Calculated properties

hybrid DFT (HSE06) run on hexagonal Sc2Se3O9 (P63/m), nitrogen on the oxygen site, Wyck. 6h, x/a = 0.13, y/b = 0.51, z/c = 0.25 finished: trap level E_t − E_v (0/+) = 0.78 eV, trap depth E_c − E_t (0/+) = 4.93 eV, trap level E_t − E_v (-/0) = 2.55 eV, trap depth E_c − E_t (-/0) = 3.16 eV
DFT (r2SCAN) run on CaPdBN (P4/nmm), neutral Pd vacancy, Pd-rich finished: formation energy of the unrelaxed defect = 2.14 eV, total moment difference (final − initial) = 0.0 μ_B